{"compound": "La2IrRhP2O2", "space_group": "P-4m2", "system": "neutral vacancy on the O sublattice (site 1 of 2), pure-element reservoirs, 32-atom supercell", "method": "DFT (PBEsol)", "defect formation enthalpy ΔHf [eV]": 5.18}
{"compound": "Ti5Ni4P4", "space_group": "P-1", "system": "neutral Ni-on-P antisite defect, 26-atom host supercell", "method": "BEEF-vdW", "electronic DOS in a window of about ±0.4 eV centered on the Fermi energy [states/eV per atom]": 0.733}
{"compound": "RuZn2Si", "space_group": "P63/mmc", "system": "(10-10) surface, 6.9 Å film", "method": "r²SCAN+SOC", "remark": "doubtful", "electronic DOS in a window of about ±0.2 eV centered on the Fermi energy [states/eV per atom]": 0.440}
{"compound": "antiperovskite Sc3InN", "space_group": "Pm-3m", "system": "Zn substituting for In, 1 in 7", "method": "hybrid DFT (HSE06)", "remark": "doubtful: it includes the strain energy of another functional's geometry", "energy of substitution [eV]": 0.55}